According to r2SCAN, the (20-25) surface plane of rhombohedral Mg2IrCu3 in R-3m has a surface energy σ of 1.6 J/m^2. According to r2SCAN+rVV10, the (01-2) surface plane of triclinic TlTeS in P1 has a surface energy σ of 0.3 J/m^2. According to phonons alone in r2SCAN, at 300 K, tetragonal W4Mo3 in I4/mmm has an electron mean free path λ at 300 K (r2SCAN) of 14.8 nm. According to r2SCAN+rVV10, tetragonal Ag2HgGeSe4 in I-4 has a magnetic moment per atom of 0.0 μB/atom. At the HSE06 level, monoclinic Bi2(SO4)3 in C2/c shows a Heyd–Scuseria–Ernzerhof (HSE06) bulk modulus B of 17 GPa, a modulus of rigidity from HSE06 of 20 GPa and a Young's modulus E from the HSE06 hybrid functional of 44 GPa. According to HSE06, BaSi4O9 in P321 has a calculated smallest direct band-gap energy E_g,dir of 6.47 eV, a calculated electronic band gap E_g with SOC included of 6.48 eV, a D_calc of 3.97 g/cc and an E_hull (compound itself excluded from the hull) of 49 meV/atom. At the r2SCAN level, the (110) surface of Y2Mo3Si4 in P21/c shows a WF of 2.8 eV. According to r2SCAN, tetragonal TiNb4C4 in I4/m has a shear modulus of 153 GPa and a Young modulus of 376 GPa. At the r2SCAN, with independent particles level, V3Co in Pm-3n shows a 365 nm k value of the film of 3.22 and a thin-film refractive index (n) at λ = 365 nm of 2.59. At the r2SCAN level, Heusler Rh2MnPb shows a D_calc of 12.10 g/cc, an E_hull (compound itself excluded from the hull) of 0 meV/atom, a cohesive energy per atom of 4.52 eV per atom and a DOS(E_F) of 0.32 per eV per atom. According to r2SCAN+rVV10, hexagonal Cs2W3O9(TeO3) in P6_3 has an E_f of -2.2 eV per atom. According to r2SCAN, monoclinic Y2Mo3Ge4 in P2_1/c has a compression modulus of 151 GPa. According to r2SCAN, cubic Tb4IrAg in F-43m has a D_calc of 10.12 g/cc, an E_hull (compound itself excluded from the hull) of 0 meV/atom and a DOS(E_F) of 0.88 per eV per atom. According to MPB, on r2SCAN with the gap of HSE06, LaAuO3 in Pbcm has a short-wavelength limit of anomalous group-velocity dispersion in a waveguide of 673 nm. According to r2SCAN, double perovskite Ba2ScNbO6 in Fm-3m has a calculated band gap of 3.2 eV. According to r2SCAN, monoclinic CaYO2(O2) in Cm (remark: without LO-TO splitting) has a highest Γ-point phonon frequency of 1198 cm^-1. At the rev-vdW-DF2 level, hexagonal BaCuSi in P6_3/mmc shows a volume per atom of 25 Å³ per atom. At the DD-r2SCANH with spin-orbit coupling level, tetragonal TiGe2O6 in P4_2/mnm shows a calculated band gap of 3.9 eV. At the r2SCAN level, the (11-2) surface plane of monoclinic Ni3ZnB2 in C2/m (spin-restricted) shows a surface energy σ of 2.0 J/m^2. According to r2SCAN, hexagonal PrCuCd in P-62m has a D_calc of 7.77 g/cc, an E_hull (compound itself excluded from the hull) of 17 meV/atom and a DOS(E_F) of 0.87 per eV per atom. According to r2SCAN+rVV10, the (10-11) surface of Sc2BiSe in P63/mmc has a surface energy σ of 1.0 J/m^2. According to r2SCAN+rVV10, the (010) surface plane of orthorhombic TiAsTe in Immm has a WF of 5.0 eV. At the r2SCAN level, the (110) surface plane of cubic Cu6MoO8 in Pm-3 shows a surface energy σ of 0.9 J/m^2. At the HSE06 with spin-orbit coupling where it matters, averaged at 300 K, over all directions level, monoclinic Zn2TiON2 in P2_1 (carriers: holes) shows an average effective mass of holes with the HSE06 hybrid functional of 1.87 m0. According to r2SCAN, for the best-conducting or the mean polarisation, monoclinic Zr2NiGe2 in C2/m (remark: above a zero of ε1 at 0.99 eV that is too damped to count) has an E_pl of the lowest plasmon mode (best-conducting or average polarization) of 17.76 eV. According to HSE06 with independent particles, tetragonal Cu2ZnSiTe4 in I-4 has an electronic contribution to the relative permittivity from HSE06 bands at the independent-particle level of 8.76 and an α at 248 nm based on the HSE06 electronic structure of 95.46 per μm. According to r2SCAN+rVV10, rhombohedral Ca2TeSe in R3m has a shear modulus of 4 GPa and a Young modulus of 12 GPa. According to r2SCAN+rVV10, the (10-13) surface plane of hexagonal YPtAs in P6_3/mmc has a surface energy σ of 1.5 J/m^2. According to r2SCAN, the (10-1) surface plane of monoclinic MnBO3 in C2/c has a VBM depth below vacuum of 6.7 eV. At the rev-vdW-DF2 level, rhombohedral LiNO3 in R-3c shows a calculated band gap of 3.1 eV. At the isotropic Eliashberg theory in r2SCAN level, cubic Sc3GaN in Pm-3m shows a T_c (iso. Eliashberg, r2SCAN) of 0.0 K. At the HSE06, on the structure from r2SCAN, of the electrons alone, at long wavelengths level, orthorhombic HfSnO4 in Cmmm shows a HSE06 birefringence of 0.120 and a HSE06 refractive index of 1.991.